Computed values

1. Ta<sub>2</sub>VFe (110) surface [No. 123], 6.5 Å film: r2SCAN (remark: doubtful: it includes the strain energy of another functional's geometry) surface energy γ 2.67 J m⁻²
2. CeCoC<sub>2</sub> (010) surface [No. 9], 13.0 Å film: PBEsol surface energy γ 1.55 J m⁻²